Task: estimate the transition-state theory on r2SCAN+rVV10 result for tetrakis(dimethylamido)hafnium adsorbed on a full inhibitor layer of octylphosphonic acid (bound by OctPO3H2 + OH* → PC8H18O3* + H2O; 4.1 per nm²), less one molecule per cell, on a-SiO$_2$ (4.1 OH/nm²) (cell footprint 1.45 nm², gas pressure set to 10 Pa) (remark: not checked against measurements; one patch of a glass that a learned potential made; the reference layer relaxed to a lower form; the slab has a lower form; with estimated vibrations).
Answer: log₁₀ of the equilibrium fractional surface coverage of the undissociated molecule at 250 °C, reactions excluded -7.9

Task: estimate the transition-state theory on rev-vdW-DF2//r2SCAN+rVV10 result for MoCl5 adsorbed on a full inhibitor layer of acetone (bound by acetone → C3H5O* + ½ H2; 4.7 per nm²) on bare W(110) (1.48 nm² cell, gas at 10 Pa) (remark: not checked against measurements; each molecule is taken to wait as the bound ion; the adsorbed precursor is ionized, so this holds only at about one per cell; with estimated vibrations).
Answer: log₁₀ of the equilibrium fractional surface coverage of the undissociated molecule at 400 °C, reactions excluded -2.4

Q: What does transition-state theory on optB88-vdW//r2SCAN+rVV10 give for H2O adsorbed on a full inhibitor layer of HCOOH (bound by HCOOH + OH* → CHO2* + H2O; 6.7 per nm²) on amorphous HfO2 with 6.7 OH per nm² (1.19 nm² cell, gas at 10 Pa) (remark: r2SCAN+rVV10 missed its lab check on layers' densities and losses; one patch of a glass that a learned potential made)?
A: The log₁₀ of the equilibrium fractional surface coverage of the undissociated molecule at 250 °C, reactions excluded is -6.3.

Task: estimate the transition-state theory on rev-vdW-DF2//r2SCAN+rVV10 result for (cyclopentadienyl)tris(dimethylamido)hafnium adsorbed on a full inhibitor layer of butyltrihydroxysilane (bound by Si(nBu)(OH)3 → SiC4H11O3* + ½ H2; 5.1 per nm²), less one molecule per cell, on clean (0001) facet of Ru (cell footprint 1.57 nm², gas pressure set to 10 Pa) (remark: not checked against measurements; the reference layer relaxed to a lower form; with estimated vibrations).
Answer: log₁₀ of the equilibrium fractional surface coverage of the undissociated molecule at 250 °C, reactions excluded -10.3

Task: estimate the transition-state theory on optB88-vdW//r2SCAN+rVV10 result for H2O adsorbed on a full inhibitor layer of (dimethylamino)dimethyl(octyl)silane (bound by SiMe2(nOct)(NMe2) → SiC12H28N* + ½ H2; 1.3 per nm²) on clean (111) facet of Cu (cell footprint 1.48 nm², gas pressure set to 10 Pa) (remark: r2SCAN+rVV10 missed its lab check on layers' densities and losses).
Answer: log₁₀ of the equilibrium fractional surface coverage of the undissociated molecule at 250 °C, reactions excluded -7.4

Task: estimate the transition-state theory on rev-vdW-DF2//r2SCAN+rVV10 result for (dimethylamino)dimethyl(octyl)silane adsorbed on pristine (100) surface of TiN (cell footprint 1.78 nm², gas pressure set to 10 Pa) (remark: not checked against measurements; crowded by its periodic images).
Answer: log₁₀ of the equilibrium fractional surface coverage of the undissociated molecule at 250 °C, reactions excluded -3.0